Calculated properties

1. CaPt₅ (P6/mmm), crystal structure from r2SCAN: HSE areal ballistic conductance for transport normal to the (0001) plane 0.743 ×10¹⁵ S/m², areal ballistic conductance for transport normal to the (101̄0) plane 0.525 ×10¹⁵ S/m², areal ballistic conductance for transport normal to the (112̄0) plane 0.536 ×10¹⁵ S/m², areal ballistic conductance for transport normal to the (101̄1) plane 0.724 ×10¹⁵ S/m²